Computed values

HSE06 hybrid DFT gives germanium substituting for carbon (Ge_C) in 4H-SiC (4H polytype, hexagonal (h) C site, charge +2, 2 unpaired electrons) (remark: its small supercell probably lowers the symmetry; rough, as its electronic state depends on the k-points) a d(Ge–Si) to the closest Si atom of 2.18 Å, a Ge–Si distance to the 2nd nearest Si atom of 2.23 Å, a separation between germanium and its 3rd closest neighbouring silicon atom of 2.24 Å and a distance between Ge and its 4th closest Si neighbour of 2.28 Å.